DFT results

zincblende CdTe (+2% biaxial strain parallel to (111)) was studied in LC-ωPBE, where its theoretical band gap equals 5.81 eV. Experiment gives unstrained CdTe (F-43m) a band gap of 1.56 eV (bulk).

Within DFT-PBEsol, CuInAl$_3$GaO$_8$ [R3m, no. 160] is found to have a volume of 10.2 Å³ per atom.

Within optB88-vdW, Cd$_4$S$_2$SeTe [Cm, no. 8] is found to have a lowest optical phonon at the zone centre (negative if imaginary) of 16.59 cm⁻¹.

Within DFT-PBEsol, In2Se [C2/m] (remark: without LO-TO splitting) is found to have a highest zone-center phonon of 132 cm⁻¹.

ZrTaSi$_2$O$_7$ [C2, no. 5] was studied in DFT-PBEsol (remark: doubtful: the cells may be in different spin or electronic states, so their differences needn't come from the stated change), where its volume equals 11.8 Å³ per atom.

MgGe$_2$I$_6$ [C2/m, no. 12] was studied in rVV10 (remark: doubtful), where its hole mass (harmonic mean over directions) equals 0.987 m_e.

half-Heusler MgAuSn [F-43m, no. 216] was studied in MS2, where its formation energy equals -0.49 eV per atom.

Sr$_3$Ti$_2$HfO$_9$ [P-3m1, no. 164] was studied in DFT-HSE06, where its theoretical band gap equals 3.82 eV.

CsK2Bi [Fm-3m] was studied in DFT-r2SCAN (remark: without LO-TO splitting), where its highest zone-center phonon equals 104 cm⁻¹.

Within DFT-HSE06, FrKAg2Te2 [P-3m1] is found to have a theoretical band gap of 1.21 eV.

triclinic GaPS2TeSe [P1] was studied in DFT-PBEsol, where its lowest optical phonon at the zone centre (negative if imaginary) equals 58.92 cm⁻¹, its mean electronic relative permittivity equals 8.306 and its long-wavelength refractive index (mean over directions) equals 2.882.

GeSiC$_2$ [P-4m2, no. 115] (+1.2% biaxial strain parallel to (001)) was studied in TM, where its energy relative to the unstrained cell equals 3.203 meV/atom and its mean in-plane stress, positive in tension equals 4.059 GPa.

Within MACE-MPA-0 (machine-learned potential), KLaTi$_2$O$_6$ [Imm2, no. 44] (remark: without LO-TO splitting) is found to have a highest zone-center phonon of 789 cm⁻¹.

Within DFT (LDA), NiAuSn [I4/mmm, no. 139] is found to have a formation energy of -0.16 eV per atom.

RbNa$_2$H$_3$ [Immm, no. 71] (+1.5% strain applied along the [001] axis) was studied in DFT-HSE06, where its volume equals 18.6 Å³ per atom.

Within DFT-HSE06, VPt [P4/mmm, no. 123] is found to have a theoretical band gap of 0.00 eV.

Within PET-MAD-S 1.6 (machine-learned potential), KLaSnF$_6$ [P3, no. 143] is found to have an elastic constant C44 of 24.78 GPa, a Poisson's ratio (Hill average) of 0.320, a longitudinal speed of sound in a polycrystal of 4.081 km/s, a transverse speed of sound in a polycrystal of 2.098 km/s and an elastic Debye temperature of 279.8 K.

TiPdAg$_2$ [Pmmn, no. 59] was studied in DFT-r2SCAN, where its density of states within about 0.2 eV of the Fermi level equals 0.651 states/eV per atom.

Within HISS, InGa$_2$AlPN$_3$ [Pmm2, no. 25] is found to have a theoretical band gap of 0.79 eV.

Within OFR2, Pt5In [P2/m] is found to have a theoretical band gap of 0.00 eV.

Within DFT-HSE06, Al$_4$PN$_3$ [Pm-3m, no. 221] is found to have a bulk modulus of 203 GPa.

Within PET-OMAD-S (machine-learned potential), In$_2$B$_3$P$_3$As$_2$ [R3m, no. 160] is found to have a lowest optical phonon at the zone centre (negative if imaginary) of -26.15 cm⁻¹.

Within MACE-MPA-0 (machine-learned potential), wurtzite BP (-2.4% strain applied along the [0001] axis) is found to have an energy relative to the unstrained cell of 7.497 meV/atom and a uniaxial stress, positive in tension of -8.514 GPa.

WMoPd$_4$ [P4/mmm, no. 123] was studied in HISS, where its theoretical band gap equals 0.00 eV.